Calculated properties

Crystal & Space group & Case & Theory & Remark & Highest Γ-point phonon frequency [cm-1] \\
\hline
rhombohedral MgBeZn$_2$Se$_4$ (magnesium beryllium zinc selenide) & R3m & - & DFT-HSE06 & without LO-TO splitting & 535 \\
orthorhombic Zr$_3$NiO (zirconium nickel oxide) & Cmcm & -1% biaxial strain in the (001) plane & DFT-PBEsol & without LO-TO splitting & 453 \\